| compound | system | method | remark | result |
|---|---|---|---|---|
| the reaction Al(N(CH3)2)(Me-amd)* → Al(N(CH3)2)* + Me-amd* on Al-terminated NiAl(100) | Me-amd: N,N'-dimethylacetamidinate | rev-vdW-DF2 | - | r(Al···N) of the scissile bond in the transition structure 3.20 Å; TS imaginary mode frequency with a frozen slab (absolute value) 84 1/cm; E$_{ZPE}$(TS) − E$_{ZPE}$(IS) -0.08 eV |
| the reaction Al(N(CH3)2)* + H* → Al* + HN(CH3)2* on Al/Ru-terminated RuAl(110) | - | rev-vdW-DF2 | the saddle is only one stage's, and another may be higher; DFT didn't follow the whole path | r(Al···N) of the scissile bond in the transition structure 1.97 Å; N-H bond length in the transition state (forming bond) 1.51 Å; TS imaginary mode frequency with a frozen slab (absolute value) 1296 1/cm; net Bader charge of the adsorbate at the transition state 0.88 e; E$_{ZPE}$(TS) − E$_{ZPE}$(IS) -0.05 eV |
| dissociation of Al(Me-amd)(CH$_3$)* into Al(CH$_3$)* and Me-amd* on Co(0001) | Me-amd: N,N'-dimethylacetamidinate | rev-vdW-DF2 | - | r(Al···N) of the scissile bond in the transition structure 2.96 Å; TS imaginary mode frequency with a frozen slab (absolute value) 48 1/cm; net Bader charge of the adsorbate at the transition state 0.49 e; E$_{ZPE}$(TS) − E$_{ZPE}$(IS) 0.00 eV |
| reaction Al(N(CH3)2)2(Cp)* → Al(N(CH3)2)(Cp)* + N(CH3)2* on Al-terminated D023-ZrAl3(110) | - | rev-vdW-DF2 | - | r(Al···N) of the scissile bond in the transition structure 2.91 Å; TS imaginary mode frequency with a frozen slab (absolute value) 119 1/cm; net Bader charge of the adsorbate at the transition state -1.40 e; E$_{ZPE}$(TS) − E$_{ZPE}$(IS) -0.05 eV |